(21-31) Zr4Al3 surface (space group P6/mmm, #191) by r²SCAN → WF 3.8 eV